Computed values

Q: What does DFT-LDA give for HfSnCu2O4 in Cm, no. 8 (cell parameters taken from Cu2SnGeO4)?
A: The density of electronic states g(E) within roughly 0.2 eV on either side of the Fermi level is 0.265 states/eV per atom.

Task: estimate the GGA-PBEsol result for cubic CsPbBr3 in Pm-3m (+1.2% uniaxial strain along [110]).
Answer: calculated direct band gap 1.396 eV

Task: estimate the GGA-PBEsol result for RuCoNiAl6 in Imm2.
Answer: density 4.566 g/cm^3, mean nearest-neighbour distance 2.442 Å, unit-cell parameter a 4.011 Å, unit-cell edge length b 5.709 Å, unit-cell edge length c 12.09 Å and Al-site bond distance averaged over the first neighbor shell 2.685 Å

Q: What does GGA-PBE give for Ti4SSeTe6 in Pm, no. 6 (remark: doubtful: it includes the strain energy of another functional's geometry)?
A: The ΔE_f is -0.72 eV/atom.

Q: What does GGA-PBE give for TeMoO6 in P4/mmm, no. 123?
A: The V/N is 13.9 Å³ per atom.

Task: estimate the GGA-PBE result for Ge6SiO8 in P63mc, no. 186 (remark: doubtful).
Answer: harmonic mean of the directional hole effective masses 3.058 m_e

Task: estimate the optB86b-vdW result for LiGaSe2 (lithium gallium diselenide) in Pmn21, no. 31 (remark: doubtful: it includes the strain energy of another functional's geometry).
Answer: energy relative to the ordered I-42d structure 76.11 meV/atom

Q: What does GGA-PBEsol give for Zn2Cu3 in R-3m, no. 166?
A: The B_0 is 152 GPa.

Task: estimate the SevenNet-0 (machine-learned potential) result for GaIn2BN4 in Pm, no. 6.
Answer: V/N 12.1 Å³ per atom

Q: What does GGA-PBE give for fluorite-type strontium dichloride in Fm-3m, no. 225 (shear strain of +0.75% between the [110] and [001] directions)?
A: The lowest Γ-point phonon frequency excluding acoustic modes (imaginary reported as negative) is 125.4 1/cm, the mean high-frequency relative permittivity is 2.884 and the mean long-wavelength refractive index is 1.698.
Measurements on unstrained SrCl2 (Fm-3m) find a refractive index of 1.65 (at 589 nm). Measurements on unstrained SrCl2 (fluorite, Fm-3m) find an electronic permittivity of 2.72.

Q: What does r2SCAN+D3(BJ) give for MgZn3S4 in P3m1 (+0.75% biaxial strain in the (0001) plane)?
A: The strain energy is 1.027 meV/atom and the half-trace of the in-plane stress tensor (compression negative) is 1.085 GPa.

Task: estimate the HSE06@PBE result for HfNF in P-1, no. 2 (+1% (001) biaxial strain).
Answer: calculated direct band gap 4.267 eV